Simulation summary

[DFT-LDA] ordered CsGaBr1.5Cl1.5 (space group Fmm2), (110) slab, film thickness 15.0 Å: EA = 4.64 eV
[DFT-LDA] ordered In0.5Ga0.5As0.5Sb0.5 (space group P3m1), (11-20) slab, film thickness 8.5 Å: EA = 4.09 eV
[DFT-LDA] Si2CGe (space group Cm), (010) slab, film thickness 8.6 Å: EA = 4.89 eV
[HSE06@PBE] HInO2 (space group Pmn2_1), (100) slab, film thickness 9.9 Å: EA = 4.48 eV
[DFT-LDA] tetragonal hafnium oxide, (100) slab, film thickness 5.3 Å: EA = 2.53 eV; vs expt.: HfO2 (phase not stated): electron affinity 2.5 eV
[DFT (PBEsol)] TaNbAsP (space group Imm2), (010) surface, 3.4 Å film: EA = 4.86 eV
[HSE06@PBE] GeSi2 (space group C2/m), (100) surface, 5.9 Å film, hydrogen-capped: EA = 3.07 eV
[DFT (PBEsol)] Li2VAlO4 (space group Pmmn), (100) slab, film thickness 10.1 Å: EA = 2.40 eV
[DFT (PBE)] Cd3SSe2 (space group I-4m2), (100) slab, film thickness 8.6 Å: EA = 4.39 eV
[HSE06@PBE] CsBrF (space group I4/mmm), (110) slab, film thickness 12.1 Å: EA = 2.70 eV
[DFT (PBEsol)] trigonal lithium niobate, (11-20) slab, film thickness 10.3 Å: EA = 3.86 eV; vs expt.: LiNbO3 (R3c): electron affinity 1.5 eV
[HSE06 hybrid DFT] SnPtTeSSe2, neutral tellurium vacancy defect in a sheet, 36 atoms per supercell (remark: doubtful): EA = 4.65 eV
[DFT (PBE)] α-quartz silica, (0001) slab, film thickness 7.4 Å: EA = 4.91 eV; vs expt.: SiO2 (amorphous): electron affinity 0.9 eV (300 K, approximate)
[DFT (PBEsol)] WS2 (tungsten disulfide), nanosheet: EA = 3.96 eV
[DFT (PBE)] InScO3 (space group C2/m), (001) slab, film thickness 6.6 Å: EA = 3.81 eV
[DFT-LDA] 3R-molybdenum disulfide, nanosheet, 1L nanosheet: EA = 4.34 eV; vs expt.: MoS2 (P63/mmc): electron affinity 4 eV